crystal, space group, case, theory, calculated bandgap energy [eV], expt.
tetragonal Sr2Ca2Ru4SiGe3, I4mm, +1.6% (001) biaxial strain, DFT (LDA), 0.00, -
CuAu-ordered copper gallium diselenide, -, -, HISS, 1.50, CuGaSe2 (I-42d): band gap 1.63 eV
monoclinic Ta10VMo, C2/m, -, DFT-HSE06, 0.00, -
tetragonal FeCd2Ag, P4/mmm, -, DFT-HSE06, 0.00, -
rhombohedral Pb3Sn2SeTe4, R-3m, +0.8% (11-20) biaxial strain, DFT-HSE06, 0.60, -
HfZrCo2Zn, Imm2, +0.75% uniaxial strain along [010], DFT-HSE06, 0.00, -
rhombohedral Ti2Pt2GeSi, R3m, -, DSH+SOC, 1.39, -
rhombohedral KDyTe2, R-3m, -, PBEsol+SOC, 0.00, -